AlSb on GaSb at +1.5% strain, cation first by PBEsol => absolute value of the barrier strain 0.742 %
Ga<sub>2</sub>AsSb on GaInAs<sub>2</sub> (ε = +0.6%) with cation-first stacking by PBEsol => absolute value of the barrier strain 0.386 %
AlIn<sub>3</sub>As<sub>2</sub>Sb<sub>2</sub> on +0%-strained In<sub>2</sub>AsSb (anion first) by PBEsol => absolute value of the barrier strain 1.56 %
Si<sub>3</sub>Ge on GaAs (ε = +1%) with cation-first stacking by PBEsol => absolute value of the barrier strain 4.05 %